DFT results

Crystal & Space group & Case & Theory & Core-level-to-VBM binding energy difference [eV] & Binding energy shift ΔEB [eV] & Initial-state component of the XPS chemical shift [eV] & Screening contribution to the core-level shift [eV] \\
\hline
wurtzite carborundum & - & C 1s level, reference: graphite, in space group 194 & r2SCAN & 281.68 & -2.72 & -2.60 & -0.12 \\
In4Se3S & P63mc & S 2p core level, reference: 2H-TaS2, in space group 194 & r2SCAN & 161.45 & 0.64 & 0.31 & 0.33 \\